PBEsol gives Zr-substituted anatase TiO₂ (1 Zr on Ti sites per 8 formula units) (0% biaxially strained (001) film, P4̄2m structure, axes as in the parent anatase cell, taking a ≤ b) (remark: not checked against measurements) a lattice parameter along the a axis of 3.796 Å, a lattice constant b of 3.796 Å, a c-axis lattice constant of 9.721 Å and a unit-cell volume per formula unit (V/Z) of 35.01 Å³.

LDA gives polar orthorhombic ZrO₂ (No. 29) with La on 6.25% of cation sites, filling adjacent cation planes perpendicular to the b axis one after another, and compensating vacancies on 1.56% of O sites (free of stress, Zr₃₀La₂O₆₃ per cell, easiest unconstrained route found for 180° polarization switching in 32 formula units) (remark: not checked against measurements) a polarization reversal barrier of 28.6 meV per formula unit.